Compound; Case; Method; Remark; Result
(111)-oriented rock-salt MgO/BeO superlattice; 3 and 1 cation planes in turn, stress-free, space group C2/m, pseudocubic axes a ≤ b ≤ c; PBEsol on r2SCAN+rVV10 geometries; "not checked against measurements; the rock-salt cell is probably only metastable"; "mean Born effective charge of O along a -1.90 e; mean Born effective charge of O along b -1.95 e; mean Born effective charge of O along c -1.95 e"
rutile-phase TiO2 containing 2 La in place of Ti and 1 vacant O site per 8 formula units; lowest arrangement found, (101) film clamped to the lattice of SnO2, space group P1, the ideal rutile cell's axes; PBEsol on r2SCAN+rVV10 geometries; "not checked against measurements; the rutile cell is probably only metastable; the rutile cell is partly reconstructed; for one orientation of the dopants"; "mean Born effective charge of O along a -2.51 e; mean Born effective charge of O along b -2.43 e; mean Born effective charge of O along c -2.80 e"
(001)-oriented rock-salt SrO/BaO superlattice; 3 and 1 cation planes in turn, stress-free, space group P4/mmm, pseudocubic axes a ≤ b; PBEsol on r2SCAN+rVV10 geometries; not checked against measurements; "mean Born effective charge of O along a -2.54 e; mean Born effective charge of O along b -2.54 e; mean Born effective charge of O along c -2.51 e"
rutile cell of 8 TiO2 formula units in which tin replaces 1 of the titanium atoms; (101) film clamped to the lattice of RuO2, space group P-1, the ideal rutile cell's axes; PBEsol on r2SCAN+rVV10 geometries; "not checked against measurements; for one orientation of the dopants"; "mean Born effective charge of O along a -3.11 e; mean Born effective charge of O along b -2.97 e; mean Born effective charge of O along c -3.55 e"
MgO:Be (rock salt, 8 Be_Mg in 16 f.u.); lowest arrangement found, stress-free, space group P1, pseudocubic axes a ≤ b ≤ c; PBEsol on r2SCAN+rVV10 geometries; "not checked against measurements; the rock-salt cell is probably only metastable; the rock-salt cell is far from its ideal form"; "mean Born effective charge of O along a -1.83 e; mean Born effective charge of O along b -1.87 e; mean Born effective charge of O along c -1.88 e"
perovskite-phase SrZrO3; stress-free, space group Pnma, pseudocubic axes a ≤ b ≤ c; PBEsol on r2SCAN+rVV10 geometries; not checked against measurements; "mean Born effective charge of O along a -2.80 e; mean Born effective charge of O along b -2.82 e; mean Born effective charge of O along c -2.82 e"
rutile-type TiO2–GeO2 superlattice with (001) interfaces; 7 and 1 cation planes in turn, stress-free, space group C2/m, the ideal rutile cell's axes a ≤ b; PBEsol on r2SCAN+rVV10 geometries; not checked against measurements; "mean Born effective charge of O along a -2.97 e; mean Born effective charge of O along b -2.97 e; mean Born effective charge of O along c -3.56 e"
perovskite SrTiO3; (001) film clamped to the lattice of CaRuO3, space group I4cm, pseudocubic axes a ≤ b; PBEsol on r2SCAN+rVV10 geometries; not checked against measurements; "mean Born effective charge of O along a -3.24 e; mean Born effective charge of O along b -3.24 e; mean Born effective charge of O along c -2.92 e"
anatase cell of 8 TiO2 units in which tungsten replaces 1 of the titanium atoms and nitrogen replaces 2 of the oxygen atoms; lowest arrangement found, stress-free, space group Cm, the ideal anatase cell's axes a ≤ b; PBEsol on r2SCAN+rVV10 geometries; not checked against measurements; "mean Born effective charge of O along a -3.59 e; mean Born effective charge of O along b -2.90 e; mean Born effective charge of O along c -2.91 e; mean Born effective charge of N along a -1.04 e; mean Born effective charge of N along b -5.53 e; mean Born effective charge of N along c -2.62 e"
rutile-type TiO2–GeO2 superlattice with (110) interfaces; 2 and 1 cation planes in turn, stress-free, space group Cmmm, the ideal rutile cell's axes a ≤ b; PBEsol on r2SCAN+rVV10 geometries; not checked against measurements; "mean Born effective charge of O along a -2.71 e; mean Born effective charge of O along b -2.71 e; mean Born effective charge of O along c -3.30 e"
perovskite-phase SrHfO3; (110) film at +2% biaxial strain, space group Pnma, pseudocubic axes a ≤ b; PBEsol on r2SCAN+rVV10 geometries; not checked against measurements; "mean Born effective charge of O along a -2.75 e; mean Born effective charge of O along b -2.75 e; mean Born effective charge of O along c -2.72 e"
perovskite-phase CaZrO3; (110) film at 0% biaxial strain, space group P-1, pseudocubic axes a ≤ b; PBEsol on r2SCAN+rVV10 geometries; not checked against measurements; "mean Born effective charge of O along a -2.70 e; mean Born effective charge of O along b -2.77 e; mean Born effective charge of O along c -2.77 e"
Mg/La co-doped CaTiO3 perovskite (1 Mg replacing Ti and 2 La replacing Ca per 8 f.u.); lowest arrangement found, stress-free, space group P1, pseudocubic axes a ≤ b ≤ c; PBEsol on r2SCAN+rVV10 geometries; not checked against measurements; "mean Born effective charge of O along a -2.95 e; mean Born effective charge of O along b -2.93 e; mean Born effective charge of O along c -2.91 e"
rutile cell of 8 TiO2 formula units in which zirconium replaces 1 of the titanium atoms; (101) film clamped to the lattice of SnO2, space group P1, the ideal rutile cell's axes; PBEsol on r2SCAN+rVV10 geometries; "not checked against measurements; for one orientation of the dopants"; "mean Born effective charge of O along a -2.74 e; mean Born effective charge of O along b -2.73 e; mean Born effective charge of O along c -3.63 e"
anatase-phase TiO2 with 4 Sc substituted for Ti and 2 O atoms removed in a cell of 8 formula units; lowest arrangement found, stress-free, space group C2/m, the ideal anatase cell's axes a ≤ b; PBEsol on r2SCAN+rVV10 geometries; "not checked against measurements; the anatase cell is partly reconstructed"; "mean Born effective charge of O along a -2.41 e; mean Born effective charge of O along b -2.54 e; mean Born effective charge of O along c -2.70 e"
rutile-phase TiO2 containing 2 Ga in place of Ti and 1 vacant O site per 8 formula units; lowest arrangement found, (110) film clamped to the lattice of IrO2, space group P1, the ideal rutile cell's axes a ≤ b; PBEsol on r2SCAN+rVV10 geometries; "not checked against measurements; for one orientation of the dopants"; "mean Born effective charge of O along a -2.66 e; mean Born effective charge of O along b -2.80 e; mean Born effective charge of O along c -3.09 e"